ScCo3B2 (P6/mmm); r2SCAN meta-GGA; calculated density 6.69 g/cm3; decomposition energy (negative if stable) 9 meV atom⁻¹; cohesive energy Ec 5.56 eV per atom
brucite (MgO2H2); vdW-DF-cx; calculated density 2.41 g/cm3; decomposition energy (negative if stable) -14 meV atom⁻¹; vs measured: density = 2.4 g/cm³ (brucite)